Simulation summary

gaseous WF5(OEt)⁺, doublet, cation of: ethoxopentafluorotungsten by ωB97X-D3(BJ) (remark: the ion is at best metastable) → widest angle at tungsten between W–F and W–O bonds 178 deg